{"compound": "strontium indium aluminum telluride SrInAlTe4", "space_group": "#125", "system": "(100) slab, 12.4 Å film", "method": "r2SCAN", "calculated band gap [eV]": 1.5}
{"compound": "potassium lead tin selenide K2PbSn2Se4", "space_group": "#12", "system": "(010) slab, 8.3 Å film", "method": "LDA", "ionization energy [eV]": 3.9}
{"compound": "L10 FeNi", "system": "substitutional In impurity at the Fe site (InFe), 1 in 16", "method": "r2SCAN+rVV10", "remark": "doubtful: it includes the strain energy of another functional's geometry", "substitution energy [eV]": 0.7}
{"compound": "W2MoCrN4", "space_group": "P-6m2", "method": "MGGAC", "density of states within about 0.4 eV of the Fermi level [states/eV per atom]": 0.554}
{"compound": "Ca2YGa6 intermetallic", "system": "(10-10) film, about 13 Å thick ({11-20} on the underlying hexagonal axes), with Sc for the outermost Ca", "method": "LDA", "density of states within about 0.2 eV of the Fermi level [states/eV per atom]": 0.586}
{"compound": "zirconium nickel copper silicide ZrNiCuSi2", "space_group": "#119", "method": "HISS+SOC", "calculated band gap [eV]": 0.0}
{"compound": "KLi2Sb", "space_group": "Pmmn", "system": "(100) surface, 14.2 Å film", "method": "PBEsol", "electron affinity [eV]": 2.8}
{"compound": "copper aluminum gallium telluride Cu2AlGaTe4", "space_group": "#5", "method": "PBEsol", "volume [Å³/atom]": 27}
{"compound": "RhSc2GeSi", "space_group": "#12", "method": "r2SCAN+SOC", "density of states within about 0.2 eV of the Fermi level [states/eV per atom]": 0.500}
{"compound": "TiHfSe2Te2", "space_group": "#8", "system": "sheet, 3 layers", "method": "r2SCAN+rVV10", "density of states within about 0.2 eV of the Fermi level [states/eV per atom]": 0.205}
{"compound": "vanadium molybdenum silicide VMoSi", "space_group": "#189", "system": "(10-10) slab, 5.7 Å film", "method": "PBEsol", "work function [eV]": 4.9}
{"compound": "Ti2RuAl3", "space_group": "P63/mmc", "system": "neutral Al vacancy, 36-atom cell, from the pure elements", "method": "r2SCAN+SOC", "formation energy [eV]": 2.5}
{"compound": "Zr2V3Cr intermetallic", "space_group": "#166", "system": "substitutional Ti impurity at the vanadium site (Ti_V), 1 in 12", "method": "PBEsol", "density of states within about 0.4 eV of the Fermi level [states/eV per atom]": 1.423}
{"compound": "Li2MgRuO4", "space_group": "P2/m", "system": "neutral Ru vacancy, 32-atom cell", "method": "r2SCAN", "net spin moment of the cell [μB]": 8, "largest spin moment on one atom [μB]": 1.762}
{"compound": "VCl3", "space_group": "P-31m", "system": "sheet, 1 layer", "method": "PBEsol", "net magnetic moment [μB/atom]": 0.5}
{"compound": "MgB2F8", "space_group": "#12", "system": "neutral F vacancy (VF) (site 1 of 3), 33-atom cell", "method": "r2SCAN+D4", "net spin moment of the cell [μB]": 1, "largest spin moment on one atom [μB]": 0.144}
{"compound": "LaNi4In6", "space_group": "I-42m", "system": "(001) surface, 9.5 Å film", "method": "PBEsol", "density of states within about 0.2 eV of the Fermi level [states/eV per atom]": 0.706}
{"compound": "manganese ruthenium bismuth phosphide MnRuBi2P2", "space_group": "#6", "method": "HSE06", "net magnetic moment [μB/atom]": 0.6}
{"compound": "Hf2S3Se", "space_group": "Pm", "system": "sheet, 1 layer", "method": "GAM", "remark": "doubtful", "electron affinity [eV]": 4.9}
{"compound": "barium yttrium zirconium oxide Ba2YZrO6", "space_group": "#12", "system": "neutral Zr-on-Ba antisite defect (ZrBa), 30-atom cell", "method": "r2SCAN", "density of states within about 0.4 eV of the Fermi level [states/eV per atom]": 0.578}
{"compound": "In2Ga2NiLu3Ge", "space_group": "#38", "method": "BEEF-vdW", "remark": "doubtful: it includes the strain energy of another functional's geometry", "formation energy [eV/atom]": -0.5}
{"compound": "WMoPtAl9 intermetallic", "space_group": "#149", "system": "neutral Al vacancy (VAl) (site 3 of 4), 36-atom cell, from the pure elements", "method": "PBEsol", "formation energy [eV]": 1.9}
{"compound": "WCr3", "space_group": "Fm-3m", "system": "neutral W-on-Cr antisite (next to 8 Cr), 32-atom cell", "method": "r2SCAN", "remark": "doubtful", "mean outward shift of the defect site's first shell of neighbours [Å]": 0.013, "largest shift of a host atom [Å]": 0.021}
{"compound": "ScRh2NiB", "space_group": "P4/mmm", "method": "PBEsol", "density of states within about 0.4 eV of the Fermi level [states/eV per atom]": 0.168}